Computed values

| compound | functional | minimum Co–Co separation [Å] | closest Co-Si approach [Å] | minimum Si–Si separation [Å] |
|---|---|---|---|---|
| Σ27 (115)[1-10] symmetric tilt grain boundary in fluorite CoSi2 | r2SCAN | 2.47 | 2.20 | 2.30 |
| Σ7 (321) twin boundary in B20 CoSi | r2SCAN | 2.50 | 2.16 | 2.39 |